crystal & space group & system & method & remark & result \\
\hline
dissociative electron capture by gaseous ZnHI to give ZnI⁻ and atomic hydrogen & - & - & ωB97M-V//ωB97X-D3(BJ) & not checked against measurements & minimum energy thermochemically required for the reaction at 0 K 0.95 eV \\
magnesium aluminate spinel & Fd-3m & Hf substitutional on Mg & hybrid DFT (HSE06) & a further charge may be stable & most positive stable charge 2 e; lowest stable charge state 0.00 e \\
TiN(111), with a full layer of O in the places of the next N, and H on one O in three & - & bis(ethylcyclopentadienyl)ruthenium adsorbed on a full inhibitor layer of trimethoxy(propyl)silane (bound by Si(nPr)(OMe)3 + H* → SiC5H13O2* + CH4O; 1.8 per nm²), 1.62 nm² cell, gas at 10 Pa & transition-state theory on rev-vdW-DF2//r2SCAN+rVV10 & not checked against measurements; with estimated vibrations & log10 of the equilibrium fractional coverage by the intact molecule at 250 °C, ignoring reactions -8.5 \\
cyclo[CH(SiI)CHCHCHCH](ads) → Cp(ads) + SiI(ads) on the mixed Ru/Si-terminated (110) surface of CsCl-structured RuSi & - & - & RPBE//rev-vdW-DF2 & not checked against measurements & reaction energy with each species adsorbed separately 0.35 eV \\
gas-phase dissociative electron attachment e⁻ + C6H5I → C6H4I⁻ (SMILES Ic1[c]cccc1) + H & - & parent molecule: iodobenzene & r2SCAN-D4//ωB97X-D3(BJ) & not checked against measurements & minimum energy thermochemically required for the reaction at 0 K 2.89 eV \\
one Rh adatom on free-standing monolayer 1H-MoS$_{2}$ with one Mo replaced by Re & - & - & RPBE on r2SCAN+rVV10 geometries & not checked against measurements & through-sheet diffusion barrier from where the atom lands 4.52 eV \\
SiICH$_{3}$ adsorbed on the Si-terminated NbSi$_{2}$(10-12) surface & - & - & optB88-vdW//rev-vdW-DF2 & the same calculation in rev-vdW-DF2 missed its lab check; some starts fell apart, so it may be short-lived & energy of formation from CH$_{4}$(g), SiH$_{4}$(g), HI(g) and H$_{2}$(g) -1.25 eV \\
amorphous multicomponent oxide with In, Ga and Zn cations in a mole ratio of 3:2:1 & - & O atom (bonded to 2 In and 1 Ga; 2.96 Å from the defect) at an O vacancy (charge 0; the missing O was bonded to 3 In and 1 Ga; nearest metals Ga at 1.4 Å, In at 1.8 Å, In at 2.3 Å, In at 2.9 Å and Ga at 3.7 Å) & HSE06 on r2SCAN geometries & such values missed their lab check; a learned potential made the glass; the structure isn't a minimum in HSE06 & ¹⁷O quadrupolar coupling constant C_Q 5.89 MHz \\